First-principles data

Within r2SCAN, a W-for-Mo substitution (W_{Mo}) in FeMoAs2 in Pmn21 (25% W doping) is found to have a density of states within about 0.4 eV of the Fermi energy of 0.517 states/eV per atom, a spin polarization ratio near the Fermi energy of -29.59 %, a total magnetic moment per cell of 8.999 μB and a max. atomic spin moment ms of 2.439 μB. WC in F-43m was studied in r2SCAN, where its density of states within about 0.4 eV of the Fermi energy equals 0.508 states/eV per atom. Within rev-vdW-DF2, Ti6C5N in C2/m is found to have a density of states within about 0.4 eV of the Fermi energy of 0.195 states/eV per atom. Within PBEsol, B9GeAl2Sb12 in P3m1 (middle pair) (remark: doubtful: the cells may differ in a second way, such as a distortion that only some of them made, so their differences needn't come from the stated change) is found to have a density of states within about 0.4 eV of the Fermi energy of 0.172 states/eV per atom and a pair interaction energy E_int (negative values indicate attraction) of -1.139 eV. Within PBE, a Cu-for-Rh substitution (Cu_{Rh}) in RhCoAl2 in P4/mmm (1 out of 8) is found to have a density of states within about 0.4 eV of the Fermi energy of 0.438 states/eV per atom, a spin polarization ratio near the Fermi energy of 6.34 % and a max. atomic spin moment ms of 0.191 μB. Within revPBE, MgAl2 in P-3m1 is found to have a density of states within about 0.4 eV of the Fermi energy of 0.424 states/eV per atom. Within LDA, an As-for-S substitution (As_{S}) (next to 3 Nb) in NbMoS4 in P-6m2 (1 out of 16) is found to have a density of states within about 0.4 eV of the Fermi energy of 0.408 states/eV per atom. A neutral Al-on-Ti antisite (site 2 of 3) in Ti4Nb3Al9 in P4/mmm (32-atom cell) was studied in PBEsol, where its density of states within about 0.4 eV of the Fermi energy equals 0.613 states/eV per atom.